| formula | symmetry | theory | result | expt. |
|---|---|---|---|---|
| CoMo3S8 | P3m1, #156 | r²SCAN | mass per unit volume 4.53 g/cm³; energy relative to competing phases 44 meV/atom; cohesive energy Ec 4.58 eV per atom; N(EF) 0.23 per eV per atom | - |
| rocksalt barium monosulfide | - | r2SCAN+rVV10 | bulk modulus K 47 GPa | bulk modulus = 55.1 GPa (diamond-anvil powder XRD) |
| In2V2Te5 | P63/mmc, #194 | r2SCAN+rVV10 | volume 30.4 Å³/atom | - |
| GaAl3O6 | Pna21 | r²SCAN | mass per unit volume 4.45 g/cm³; energy relative to competing phases 20 meV/atom; cohesive energy Ec 6.05 eV per atom | - |
| CuGaAl4O8 | F-43m, #216 | r²SCAN | net magnetization 0.00 μ_B/atom | - |
| Fe2NiCu (100) | P4/mmm, #123 | r²SCAN | surface energy per unit area 2.29 J m⁻² | - |
| La2CrO6 | P-1, #2 | r²SCAN | formation energy -3.03 eV per atom | - |
| TlLaTe2 | R-3m, #166 | r2SCAN+rVV10 | modulus of rigidity 18 GPa; Young's modulus of elasticity 46 GPa | - |
| Sn2SiO6 | P6322, #182 | r2SCAN+rVV10 | net magnetization 0.00 μ_B/atom | - |
| LiNd2RuO6 | P21/c | r²SCAN | volume 12.0 Å³/atom | - |
| Ca5PtSi2 (110) | I4/mcm, #140 | PBEsol | surface energy per unit area 0.74 J m⁻² | - |
| monoclinic germanium monophosphide (20-1) | C2/m, #12 | r²SCAN | ionisation energy 5.52 eV | - |
| FeAl2B2 | P4/mbm, #127 | r²SCAN | modulus of rigidity 135.3 GPa; Young's modulus of elasticity 330 GPa | - |
| Ba2Ca3O5 | C2/m, #12 | r2SCAN+rVV10 | formation energy -3.07 eV per atom | - |
| Sc2Te3 (scandium sesquitelluride) | R-3m, #166 | r2SCAN+rVV10 | net magnetization 0.00 μ_B/atom | - |
| Y2Mn2CoGa | C2/m, #12 | r²SCAN | volume 18.5 Å³/atom | - |